Calculated properties

With SevenNet-l3i5 (machine-learned potential), we obtain for substitutional phosphorus on the oxygen site in TiO2 in No. 152 (1 in 18) an energy of substitution of 5.1 eV. With PBEsol, we obtain for MoWSi4 in No. 67 a lattice parameter a of 4.526 Å, a cell length b of 7.827 Å, a length of lattice vector c of 9.056 Å, a calculated density of 8.120 g/cm³, a mean nearest-neighbor separation of 2.591 Å and a min. internuclear distance of 2.583 Å.